formula; space group; functional; result
Zr2IrAu; P4/mmm; r2SCAN meta-GGA; "permittivity at 633 nm (ε1) -8.8; permittivity at 633 nm (ε2) 16"
Ca8Pt2Bi; C2/m; r2SCAN meta-GGA; formation energy -0.6 eV/atom
Hf4Ni3As8 (hafnium nickel arsenide); P-4m2; r2SCAN meta-GGA; "width of hyperbolic range 0.00 eV; mean interband ε2 from 800 to 2500 nm 43"
Nb2CuZn; P4/mmm; r2SCAN meta-GGA; "colour CIELAB (L*) 77; colour CIELAB (a*) -2; colour CIELAB (b*) -3; colour CIELAB (C*) 3"
CsBaPuO4; I4mm; r²SCAN+U; "energy above hull 19 meV/atom; density 7.03 g/cm³"
Nb-V-Al compound NbV2Al; P4/mmm; r²SCAN + spin-orbit coupling; "orbital moments (spins along c, V) -0.026 μB; orbital moments (spins along a, V) -0.027 μB"
Cs3Rb(SeO3)2; P-3m1; r²SCAN+rVV10; "energy above hull 0.0 meV/atom; cohesive energy 3.79 eV/atom; density 4.40 g/cm³"
Au2InSbSe4; P1; r²SCAN+rVV10; "electron mass (at 21° from [10−1]) 0.27 m_e; electron mass (at 16° from [101]) 0.40 m_e; electron mass (at 20° from the normal to the ac plane) 1.1 m_e"